Calculated properties

Q: What does PBEsol give for the (11-20) face of MnTe (manganese telluride) (space group P6_3/mmc) (slab thickness = 8.1 Å)?
A: The net spin moment is 1.50 μB per atom.

Q: What does r²SCAN give for the (110) surface of Cs2MoTlF6 (space group Fm-3m) (10.1 Å film)?
A: The net spin moment is 0.30 μB per atom.

Q: What does r²SCAN give for CoNi3H4 (space group Pm-3m)?
A: The net spin moment is 0.15 μB per atom.

Q: What does LDA give for a two-dimensional crystal of VSSe (space group P6_3mc) (1 layer thick)?
A: The net spin moment is 0.22 μB per atom.

Task: estimate the PBEsol result for CoNiSi (space group F-43m).
Answer: net spin moment 0.47 μB per atom

Q: What does PBEsol give for the (10-10) face of MnPdGe (space group P-62m) (slab thickness = 10.2 Å)?
A: The net spin moment is 1.18 μB per atom.

Q: What does PBEsol give for the (11-20) face of NiFe (space group R-3m) (slab thickness = 8.7 Å)?
A: The net spin moment is 1.68 μB per atom.

Task: estimate the PBE result for Ti3MoCo8 (space group P-4m2).
Answer: net spin moment 0.23 μB per atom

Q: What does PBEsol give for PtRh2Co3 (space group P1)?
A: The net spin moment is 1.14 μB per atom.

Q: What does PBEsol give for a (100)-oriented slab of ordered TiSi0.5Ge0.5 (ca. 7 Å thick, in the ordered crystal's own setting, outermost Ti sites occupied by V)?
A: The net spin moment is 0.27 μB per atom.

Q: What does vdW-DF give for a sheet of H2FeO2 (space group P-3m1) (2 layers)?
A: The net spin moment is 0.80 μB per atom.

Q: What does PW91 give for a (10-10)-oriented slab of MnZnTe2 (~11 Å thick)?
A: The net spin moment is 1.19 μB per atom.